Task: estimate the r2SCAN+rVV10 result for Sr2CaBiN (P4/mmm) (at 300 K).
Answer: lattice thermal conductivity within one 100 nm grain (a) 2.6 W/(m K), lattice thermal conductivity within one 100 nm grain (b) 2.6 W/(m K) and lattice thermal conductivity within one 100 nm grain (c) 3.1 W/(m K)

Q: What does r2SCAN+U give for BiNiO(AsO4) (P-1)?
A: The mean on site force constant (Bi) is 226 N/m, the mean on site force constant (Ni) is 185 N/m, the mean on site force constant (As) is 756 N/m and the mean on site force constant (O) is 240 N/m.

Task: estimate the r²SCAN result for Sn(SeO3)2 (tin(IV) selenite) (P2_1/c, monoclinic).
Answer: percent change of axes for 1 percent of volume (a) 0.34, percent change of axes for 1 percent of volume (b) 0.22 and percent change of axes for 1 percent of volume (c) 0.71

Q: What does r²SCAN give for Sr2SnO2Se2 (C2/m, monoclinic) (at 300 K)?
A: The lattice thermal conductivity (a) is 3.7 W/(m K), the lattice thermal conductivity (b) is 4.3 W/(m K) and the lattice thermal conductivity (c) is 2.9 W/(m K).

Q: What does r2SCAN+rVV10 give for SrIn2S4 (strontium indium sulfide) (Cccm, orthorhombic)?
A: The rms displacement along one axis at 298 K (Sr) is 0.115 Å, the rms displacement along one axis at 298 K (In) is 0.114 Å and the rms displacement along one axis at 298 K (S) is 0.111 Å.

Task: estimate the HSE06+SOC result for n-type carriers in CaIn2O4 (calcium indate) (Fd-3m, cubic).
Answer: highest power factor over relaxation time (300 K) 2.4 ×10¹⁰ W/(m K² s), highest power factor over relaxation time (600 K) 6.5 ×10¹⁰ W/(m K² s) and highest power factor over relaxation time (900 K) 12 ×10¹⁰ W/(m K² s)

Task: estimate the HSE06+SOC result for mobile holes (h⁺) in CdCN3H6I3 (Cc, monoclinic).
Answer: Seebeck coefficient at 300 K (doping 1e+18 per cm³) 572 μV/K, Seebeck coefficient at 300 K (doping 1e+19 per cm³) 377 μV/K, Seebeck coefficient at 300 K (doping 1e+20 per cm³) 204 μV/K and Seebeck coefficient at 300 K (doping 1e+21 per cm³) 74 μV/K

Task: estimate the r²SCAN result for CaS3O10 (P2_1/c, monoclinic).
Answer: rms displacement along one axis at 0 K (Ca) 0.052 Å, rms displacement along one axis at 0 K (S) 0.046 Å and rms displacement along one axis at 0 K (O) 0.069 Å

Q: What does r2SCAN+rVV10 give for Mg3SnTe4 (P2/c, monoclinic)?
A: The highest phonon frequency is 260 cm-1, the highest longitudinal phonon frequency at gamma is 260 cm-1, the mean phonon frequency is 116 cm-1, the Debye temperature of the mean phonon frequency is 223 K, the widest phonon gap is 0 cm-1 and the zero point energy is 21.6 meV/atom.

Task: estimate the r2SCAN+SOC result for n-type carriers in La3SbO7 (Cmcm, orthorhombic).
Answer: Seebeck coefficient at 300 K (doping 1e+18 per cm³) -443 μV/K, Seebeck coefficient at 300 K (doping 1e+19 per cm³) -250 μV/K, Seebeck coefficient at 300 K (doping 1e+20 per cm³) -91 μV/K and Seebeck coefficient at 300 K (doping 1e+21 per cm³) -23 μV/K

Task: estimate the r2SCAN+rVV10 and r2SCAN result for Al3AsSe3 (Cm, monoclinic).
Answer: elastic constant (C11) 97.3 GPa, elastic constant (C12) 13.3 GPa, elastic constant (C13) 23.2 GPa, elastic constant (C22) 110 GPa, elastic constant (C23) 29.2 GPa and elastic constant (C33) 88.1 GPa

Q: What does r²SCAN give for CuZnF4 (C2/c, monoclinic)?
A: The vibrational free energy (50 K) is 49 meV/atom, the vibrational free energy (100 K) is 47 meV/atom, the vibrational free energy (200 K) is 34 meV/atom, the vibrational free energy (298 K) is 12 meV/atom, the vibrational free energy (600 K) is -93 meV/atom and the vibrational free energy (1000 K) is -291 meV/atom.

Q: What does r²SCAN give for ordered In0.125Ga0.875N (Cm, monoclinic)?
A: The powder d is 2.11 pm/V, the largest d with pump and harmonic polarised alike is 3.05 pm/V and the Miller ratio is 0.020 pm/V.

Q: What does r2SCAN+SOC give for n-type carriers in Cu2SiSe3 (Cc, monoclinic) (remark: The undoped crystal's own electrons and holes change the coefficient by 10 μV/K or more up to 10¹⁸ per cm³ at 900 K, and the second set's often at heavier doping and lower temperature too. Those values hang on the gap, and on giving electrons and holes the same relaxation time. r2SCAN usually makes a gap too narrow. HSE06 gives these bands a gap of 1.37 eV)?
A: The Seebeck coefficient at 600 K (doping 1e+18 per cm³) is -342 μV/K, the Seebeck coefficient at 600 K (doping 1e+19 per cm³) is -170 μV/K and the Seebeck coefficient at 600 K (doping 1e+20 per cm³) is -103 μV/K.

Q: What does r²SCAN give for calcium ferrite-type CaAl2O4 (Pnma, orthorhombic)?
A: The percent change of axes for 1 percent of volume (a) is 0.38, the percent change of axes for 1 percent of volume (b) is 0.31 and the percent change of axes for 1 percent of volume (c) is 0.31.

Task: estimate the HSE06+SOC result for mobile holes (h⁺) in CaGaN (P4/nmm, tetragonal).
Answer: Seebeck coefficient at 300 K (doping 1e+18 per cm³) -3 μV/K, Seebeck coefficient at 300 K (doping 1e+19 per cm³) -3 μV/K, Seebeck coefficient at 300 K (doping 1e+20 per cm³) -4 μV/K and Seebeck coefficient at 300 K (doping 1e+21 per cm³) -4 μV/K